chalcopyrite-type ZnSnSb2, +1.6% axial strain in the [001] direction | BLYP+D3 (remark: doubtful: the differences between the cells may be largely numerical noise or rounding; without LO-TO splitting) | maximum zone-center phonon frequency (no LO-TO splitting): 197 cm-1
NbWS2Te2 (space group P3m1) | PBE+D3(BJ) | D(E) averaged from about 0.2 eV below to about 0.2 eV above EF: 0.641 states/eV per atom
cesium calcium vanadium oxide (Cs2CaV4O12) (space group P4/mmm, #123) | SevenNet-0 (machine-learned potential) (remark: without LO-TO splitting) | maximum zone-center phonon frequency (no LO-TO splitting): 972 cm-1
vanadium tin sulfide (VSnS4) (space group P3m1, #156) | WC (remark: doubtful: it includes the strain energy of another functional's geometry) | ΔHf: -0.6 eV per atom
PbSiC2 (space group P63mc) | LDA | theoretical Eg^dir: 0.807 eV
Pb2AsF (space group Pmmn) | rev-vdW-DF2 | average volume per atom: 25 Å³ per atom
Y3Si6N11 (space group P4bm, #100) | GFN1-xTB (tight binding) | average volume per atom: 13 Å³ per atom
K2GeF6 (space group P-3m1, #164), -1.5% axial strain in the [0001] direction | LDA | electron band mass: 0.67 m_0
β-MoNi4, (001) in-plane biaxial strain of +1.5%, no out-of-plane cell relaxation | PBE | mean distance to the closest neighbouring atom: 2.559 angstrom | shortest Ni–X distance (X in the first shell): 2.559 angstrom | longest center-to-vertex distance in the Ni coordination polyhedron: 2.602 angstrom
Al4AsP3 (space group P-43m, #215) | GFN1-xTB (tight binding) | bulk elastic modulus: 70 GPa
K4PCl (space group P-6m2, #187) | optB86b-vdW (remark: doubtful) | mh* (harmonic average over directions): 1.725 m_0
scandium gallium nitride (ScGaN2) (space group P3m1, #156) | HSEsol | theoretical Eg: 3.4 eV
tantalum niobium nitride (TaNb2N3) (space group C2/m, #12), at 15 GPa | PET-OMat-S (machine-learned potential) | average volume per atom: 11 Å³ per atom
Ca2SO (space group P4/mmm) | PBEsol | mh* (harmonic average over directions): 0.676 m_0 | Hill shear modulus: 53.21 GPa | isotropic Young's modulus in the Voigt–Reuss–Hill (VRH) scheme: 129.4 GPa | stiffness matrix element C11: 145.7 GPa | stiffness matrix element C12: 49.10 GPa
cadmium tin telluride (CdSnTe3) (space group R3m, #160) | PBEsol | D(E) averaged from about 0.2 eV below to about 0.2 eV above EF: 0.580 states/eV per atom
strontium calcium ruthenium oxide (SrCaRu2O6) (space group I-42m, #121), ε_biax = +1.5% in the (100) plane | PBE | total magnetic moment per atom: 0.4 μB per atom